Calculated properties

- Ga5AlSb6 (space group P3m1), neutral Sb vacancy (site 4 of 6), 36-atom cell: PBE average outward breathing displacement of the defect's nearest neighbours -0.097 Å, maximum change in position of a host atom 0.931 Å
- orthorhombic LaTiGe2 (space group Cmcm), neutral V_Ti center, 32 atoms per supercell: PBEsol average outward breathing displacement of the defect's nearest neighbours -0.041 Å, maximum change in position of a host atom 0.053 Å
- W3MoS4Se4 (space group Pm), neutral Se vacancy (site 1 of 4), 24-atom cell: PBE+D3(BJ) average outward breathing displacement of the defect's nearest neighbours -0.049 Å, maximum change in position of a host atom 0.083 Å
- MoSiC2 (space group R3m), neutral C vacancy (4-fold site), 28-atom cell: PBE average outward breathing displacement of the defect's nearest neighbours 0.022 Å, maximum change in position of a host atom 0.566 Å